Computed values

* P substituting for Ni at the Σ5 (310)[001] symmetric tilt grain boundary in CsCl-type NiAl, 1.29 solute atoms per nm²: r2SCAN meta-GGA (remark: not checked against measurements) segregation energy from the same sort of site in bulk NiAl (negative if bound) (most stable site) -2.16 eV